Computed values

compound, system, functional, remark, surface stress f along the 5.25 Å cell axis (f > 0 for tension) [N/m], in-plane surface stress normal to the 5.25 Å lattice vector (positive = tensile) [N/m], unsigned shear surface stress along the cell's 5.25 Å side [N/m]
free-standing (110) slab of monoclinic (P21/c) HfO₂ with 8 cation layers, NH₃ coverage of 1 per 38 Å² on each side, r²SCAN+rVV10, not checked against measurements, -2.33, 0.78, 0.10